Computed values

## MgPbBr₄ (P2/m, #10), sheet, 1-layer slab
r2SCAN+rVV10 results
cleavage energy Ecl: 0.17 J/m2

## Nb₄InSiC₂ (P6̄m2, #187), neutral V_Nb (site 2 of 2), 32-atom supercell
r²SCAN results
mean density of states in a window of roughly ±0.4 eV centred on EF: 0.446 states/eV per atom

## HfZrSSe3 (Cm), sheet, 1 layer
HISS results
calculated minimum direct energy gap: 1.701 eV

## SrInP (P4/nmm, #129)
GGA-PBEsol results
unit cell dimension a: 4.281 Å
length of lattice vector c: 9.121 Å
crystal density: 4.638 g/cm3
average nearest-neighbour interatomic distance: 2.648 Å
mean Sr–neighbor distance (5 nearest neighbors): 3.027 Å

## ordered Al₀.₆₂₅Ga₀.₃₇₅As₀.₇₅Sb₀.₂₅ (Cm, #8)
GGA-PBEsol results
V/N: 24.3 Å³ per atom

## (112̄0)-oriented Mg₂Pb₃S₄Se surface (R3̄m, #166), 4.0 Å thin film
HSE results
calculated minimum direct energy gap: 3.200 eV

## HfSTe (P3m1)
r2SCAN+D3(BJ) results
ΔHf: -1.42 eV/atom

## Na2CrF4 (P21/c), (010) surface, 14.0 Å film
vdW-DF-C09 results
electron affinity: 1.46 eV

## C40 TiSi2 (P6222), Cd substituting for Si, 16.7% Cd
AM05 results
mean density of states in a window of roughly ±0.4 eV centred on EF: 0.672 states/eV per atom

## Pt₂CuS₄ (P2/m, #10), Cd_Cu, 1 of 4 replaced
r²SCAN results
unit cell dimension a: 6.284 Å
length of lattice vector b: 6.987 Å
length of lattice vector c: 6.586 Å
average of the 4 shortest interatomic distances from the doping site: 2.523 Å
relative change in volume per atom: 3.195 %

## CsMnBr3 (P63/mmc)
MS1 results
remark: not the ground state; doubtful: it includes the strain energy of another functional's geometry
ΔHf: -1.48 eV/atom

## rock-salt tin(II) selenide (Fm3̄m, #225), Mo_Sn, 1 of 16 replaced
r2SCAN+rVV10 results
remark: doubtful: the moment doesn't fit the electron count, so bands are partly filled on this k-mesh
calculated energy gap between occupied and unoccupied states: 0.000 eV

## Cu₃Sn, (001) film, approximately 10 Å thick, with In on the outermost Sn sites
optB88-vdW results
mean density of states in a window of roughly ±0.2 eV centred on EF: 0.319 states/eV per atom

## HfZrMoN3 (P-6m2), neutral Mo vacancy, 48-atom cell, from the pure elements
r²SCAN results
formation energy E_f: 0.15 eV

## CoRh₄ (I4/m, #87)
HSE results
V/N: 13.5 Å³ per atom

## InBiTe₂ (R3̄m, #166)
PET-OMat-S (machine-learned potential) results
ΔHf: -0.25 eV/atom

## ZrTi₆N₇ (I4/mmm, #139)
GGA-PBEsol results
ΔHf: -1.89 eV/atom

## ordered Hf₂Se₀.₅S₀.₅ (P6̄m2, #187), Zr_Hf (3-fold site), 1 of 16 replaced
GGA-PBEsol results
mean density of states in a window of roughly ±0.4 eV centred on EF: 0.478 states/eV per atom

## (100)-oriented Y₄AsTe₃ surface (I4/mmm, #139), 9.0 Å thin film
rev-vdW-DF2 results
vacuum work function: 3.18 eV

## (001)-oriented Ca₄IrCu surface (C2/c, #15), 10.6 Å thin film
r²SCAN results
mean density of states in a window of roughly ±0.2 eV centred on EF: 0.622 states/eV per atom

## YScPd₄Cu₂ (Cmmm, #65)
GGA-PBEsol results
V/N: 15.7 Å³ per atom

## (001)-oriented MgScPt surface (Pnma, #62), 16.5 Å thin film
GGA-PBEsol results
surface energy γ: 1.36 J/m2

## Eu₄Zn₇CuGa₈ (I4̄2m, #121)
HSE results
remark: not the ground state
degree of spin polarisation around EF: 5.79 %
largest on-site spin moment: 6.927 μ_B

## HfVAu₄ (P4/mmm, #123)
DFT-LDA results
mean density of states in a window of roughly ±0.2 eV centred on EF: 0.866 states/eV per atom
degree of spin polarisation around EF: 58.36 %
largest on-site spin moment: 1.901 μ_B

## ScInAlN₃ (P2/m, #10), neutral V_In (site 2 of 2), 48-atom supercell
r2SCAN+D3(BJ) results
remark: doubtful
total spin magnetic moment of the cell: 1.074 μ_B

## (112̄0)-oriented Ti₂Mo₃ surface (R3̄m, #166), 6.6 Å thin film
BEEF-vdW results
remark: doubtful: it includes the strain energy of another functional's geometry
surface energy γ: 2.49 J/m2

## Cr5S8 (C2/m), neutral N interstitial, 26-atom cell
vdW-DF-C09 results
remark: not the ground state
mean density of states in a window of roughly ±0.4 eV centred on EF: 0.473 states/eV per atom
degree of spin polarisation around EF: 32.85 %
total spin magnetic moment of the cell: 23.01 μ_B
largest on-site spin moment: 2.514 μ_B

## (101̄0)-oriented Ti₂Co₃Ga surface (P3̄m1, #164), 10.6 Å thin film
r²SCAN results
remark: doubtful
magnetic moment: 0.38 μ_B/atom

## vanadium tetraphosphide (VP₄) (C2/m, #12)
HSE results
remark: doubtful: it includes the strain energy of another functional's geometry
ΔHf: -0.40 eV/atom

## La9In3C2 (P-3m1), neutral La vacancy (14-fold site), 28-atom cell
r²SCAN results
mean density of states in a window of roughly ±0.4 eV centred on EF: 0.761 states/eV per atom

## Ag₉Cu₃Sn₄ (Pm, #6), Sb_Sn (site 4 of 4), 1 of 8 replaced
SCAN+rVV10 results
remark: doubtful: it includes the strain energy of another functional's geometry
substitution energy E_sub: 0.08 eV

## (110)-oriented Ti₂FePtSb₂ surface (I4̄2d, #122), 8.5 Å thin film
LDA+U results
ionization energy: 4.64 eV